Computed values

DFT (PBE) run on GdRhIn (P-62m) finished: mass density = 9.48 g/cc, ΔE vs. competing phases = -52 meV atom⁻¹, energy of cohesion = 4.64 eV atom⁻¹, Fermi-level density of states = 0.73 per eV per atom
r2SCAN+U run on MoBO₃ (No. 167) finished: mass density = 5.05 g/cc, ΔE vs. competing phases = -105 meV atom⁻¹